First-principles data

| Crystal | Symmetry | System | Method | Remark | Result |
|---|---|---|---|---|---|
| nitrogen at the coincidence-lattice interface between the (001) faces of Mo and TiN | - | one impurity atom per 0.79 nm², near-coincidence match of 8:9 surface cells, in-plane rotation 45°, misfit accommodated by straining TiN -0.7% and -0.7% | r2SCAN | not checked against measurements; an idealized interface, with no sites tried inside the TiN | bulk-to-free-surface segregation energy of an interstitial solute, bulk Mo to TiN fracture surface (negative ⇒ segregation favoured) 0.48 eV |
| GaAs (F-43m) with Zn on 3.12% of the Ga sites (6.9×10²⁰ cm⁻³) | - | periodic array of neutral dopants, at the undoped r2SCAN lattice, no spin-orbit coupling | r2SCAN | not checked against measurements | hole–dopant coupling strength (RMS matrix element × cell volume, Δk = 0.55 Å⁻¹, 0.27 eV from the VBM) 43 eV Å³ |
| intermediate in the gas-phase ligand-exchange reaction MoO2Cl2 + AlI3 → MoO2ClI + AlClI2 | - | singlet spin state, old bonds retained alongside the new | ωB97X-D3(BJ) | - | Mo-Cl internuclear distance for the bond broken in going from reactants to products 2.64 Å; Mo-Cl MBO (bond broken on reaction) 0.48; Al-I internuclear distance for the bond broken in going from reactants to products 2.62 Å; Al-I MBO (bond broken on reaction) 0.62; Mo–I separation for the bond created by the reaction 2.74 Å; Mayer bond order of the Mo–I bond formed in the reaction 0.80 |
| low-cristobalite SiO2(101) carrying 4.9 single silanol (≡Si–OH) sites per nm² | - | etch step (*O)SiF3 + CHF3(g) → *OCHF2 + SiF4(g) (CHF3 breaking the last Si-O back bond; once the site has reacted with 2 HF), cell area 1.63 nm² | RPBE//r²SCAN+rVV10 | r2SCAN+rVV10 missed its lab check on barriers | forward barrier from the adsorbed state 3.40 eV; energy of the transition state with respect to the infinitely separated reactants 3.45 eV; reverse barrier from the adsorbed products 3.28 eV; overall Ea (max. rise from any state to a later one, incl. desorption) 3.45 eV |
| TaC | Fm-3m, no. 225 | randomly distributed substitutional Mo on Ta sites, mean over directions with stationary atoms, defect-to-lattice-site ratio 2.9:100, or 6% of the tantalum positions | PBEsol + Kubo-Greenwood | not checked against measurements | electrical resistivity in the T → 0 limit 13.6 μΩ cm; concentration-normalised residual resistivity of the defects 4.7 μΩ cm per % of sites |
| polar o-HfO2 co-doped on the cation sublattice with Al (6.25%) and Ta (6.25%) | - | zero pressure, single Hf28Al2Ta2O64 SQS realization, uniform (no nucleation or domain walls) switching through the tetragonal phase | r2SCAN | not checked against measurements; the tetragonal structure is distorted | ferroelectric switching energy barrier 46.6 meV per formula unit; end-point energy difference of the switching path (final minus initial) at fixed dopant arrangement 2.6 meV per formula unit; Ps along c (ΔP/2) 46.3 μC/cm2 |
| am-InGaZnO4 | - | O atom (bonded to 3 In and 1 Zn; 2.95 Å from the defect) at an O vacancy holding one H (charge -1; as H on metal; the missing O was bonded to 1 In, 1 Ga and 1 Zn; nearest metals Zn at 2.0 Å, In at 2.1 Å, Ga at 2.2 Å, Ga at 2.6 Å and Ga at 2.9 Å) | HSE06 on r²SCAN geometries | such values missed their lab check; a learned potential made the glass; it may ionize in a larger cell; metals trap two of the electrons, and in HSE06 such forms are almost never as stable as charge +1; the sign means little, as η is near 1 | ¹⁷O quadrupolar coupling constant C_Q -2.53 MHz |
| surface-bound PF3 on silicon-terminated NiSi2(111) | - | - | rev-vdW-DF2 | - | F–P bond length in the adsorbate 1.60 Å |
| amorphous In-Ga-Zn oxide (In:Ga:Zn = 2:1:3) | - | O atom (bonded to 1 In and 3 Zn; 3.35 Å from the defect) at interstitial H (charge +1; as a hydroxyl; nearest metals In at 2.3 Å, Zn at 2.5 Å, In at 2.6 Å, Zn at 3.0 Å and In at 3.1 Å) | r2SCAN | such values missed their lab check; a learned potential made the glass | ¹⁷O quadrupolar coupling constant C_Q -2.27 MHz; asymmetry ηQ of the quadrupole coupling tensor 0.89 |
| amorphous In-Ga-O with In:Ga = 1:1 | - | O atom (neighbours Ga at 1.86 Å (which has 4 O), Ga at 1.90 Å (4 O), Ga at 1.92 Å (4 O); 2.61 Å from the defect) at an O vacancy (charge 0; the missing O was bonded to 2 In and 1 Ga; nearest metals In at 1.6 Å, In at 1.8 Å, Ga at 2.2 Å, Ga at 3.6 Å and Ga at 3.7 Å) | LAK on r²SCAN geometries | such values missed their lab check; a learned potential made the glass | ¹⁷O quadrupolar coupling constant C_Q 5.19 MHz; asymmetry ηQ of the quadrupole coupling tensor 0.19 |
| reaction SiF* → F* + Si* on Ni/Si-terminated NiSi(010) (axes b < a < c) | - | - | rev-vdW-DF2 | this method missed its lab check | forward activation barrier from the adsorbed reactant 0.77 eV |
| perovskite SrTiO3 | - | (001) film at +2% biaxial strain, space group Ima2, pseudocubic axes a ≤ b, single domain at 0 K and fixed strain | r²SCAN+rVV10 with PBEsol's Born charges and ε∞ | this method missed its lab check; the cell is polar, so this may be a frozen ferroelectric's response; omits the quantum motion that keeps real SrTiO3 non-polar | effective out-of-plane k value over ±1 MV/cm 90.6; out-of-plane induced polarization at 1 MV/cm 7.93 μC/cm2; capacitive energy density at 1 MV/cm (E ⊥ film plane) 3.81 J/cm³ |
| 2H-WS2 | P6_3/mmc, no. 194 | Au_{W} defect, chemical potentials referenced to the elemental phases | r²SCAN+rVV10 with HSE06 band edges | not checked against measurements | midgap formation energy 6.85 eV; stable charge state q at midgap EF -1 e |
| hexagonal La2O3 | P-3m1 | B migration by the vacancy mechanism, path: the lowest for long-range travel within one plane, on La's site, paired with a vacancy of La, charge -3 | PBEsol | a rival form or path lies close; not checked against measurements | activation volume for migration (positive when the barrier increases with pressure) -2.4 Å³; rate of change of the diffusion barrier with equibiaxial tensile strain in the (001) plane 230 meV/%; (∂Em/∂ε)_min over orientations, uniaxial stress along [100], tension positive 29 meV/%; max. dE_m/dε over orientations (uniaxial stress ∥ [100], tensile ε > 0) 65 meV/% |
| MoO2 adsorbed on Si-terminated hexagonal MoSi2(10-11) | - | - | RPBE//rev-vdW-DF2 | the same calculation in rev-vdW-DF2 missed its lab check | adsorption energy E_ads (negative = bound) -4.55 eV; formation energy w.r.t. Mo(s) + H2O(g) + H2(g) -0.97 eV |
| the reaction Al(CH3CH(CH2)CH3)(acac)* → Al(acac)* + CH3CH(CH2)CH3* on Al/Ni-terminated NiAl(110) | - | acac: acetylacetonate | r²SCAN+rVV10//rev-vdW-DF2 | this method puts whole depositions too far uphill | energy of reaction with all species adsorbed separately 0.54 eV |